formula; symmetry; system; method; remark; result
RhIr4; I4/m; (110) surface; r2SCAN meta-GGA; -; surface energy γ 3.07 J/m2
W3NiB3; Cmcm; (130) surface; learned potential, on a structure that it relaxed and DFT didn't; -; E_ads(O) from an ML potential on its own relaxed geometry without DFT relaxation -1.738 eV
Al₂B₂Co₃; Cmmm; -; r2SCAN meta-GGA; -; net spin moment 0.32 μB/atom
Cu₄HfTe₄ (1 0 5); I4̄2m; -; r2SCAN+rVV10; -; surface energy γ 0.64 J/m2
Cu₂OSc₆ (0 1 1); P2₁/c; -; r2SCAN meta-GGA; -; surface energy γ 1.56 J/m2
Ge₇Ti₄Zn; I4̄m2; -; DFT-LDA; -; atomic volume 15.1 Å³/atom
AgCd2AlS4; Pmn21; (010) surface; r2SCAN+rVV10; -; surface energy γ 0.53 J/m2
AgCdAlTe3; C2221; carriers: holes; HSE06 with spin-orbit coupling where it matters, at 300 K; -; hole density-of-states effective mass (HSE06) 0.54 m_e
AIS; Pna2₁; interstitial hydrogen atom; a hydrogen-like model (on r2SCAN's band mass); a hydrogen-like estimate; "donor level below the CBM 0.02 eV; depth of the defect's deepest level from the nearer band edge 0.02 eV"
Y6GaSe5; C2/m; neutral Ga vacancy, Ga-rich; r2SCAN+rVV10; -; ΔE_f 2.71 eV
BeMoOs; Pnma; -; r2SCAN meta-GGA; -; atomic volume 12.4 Å³/atom
PdPtBi2; P-3m1; -; r2SCAN meta-GGA; -; atomic volume 22.8 Å³/atom
AlCdSbTe; Pmn2₁; -; r2SCAN+rVV10; -; "mass per unit volume 5.11 g/cm3; signed distance to the hull of all other phases (positive above) 6 meV/atom; atomization energy per atom 2.96 eV/atom"
LiNi3Ga; Pnma; -; r2SCAN meta-GGA; -; enthalpy of formation -0.19 eV/atom
Co₂SiZn (1 1 0); Fm3̄m; no spin; DFT (PBEsol); -; surface energy γ 1.89 J/m2
CIn₃₂P₃₁; P4̄3m; -; r2SCAN+rVV10; -; net spin moment 0.00 μB/atom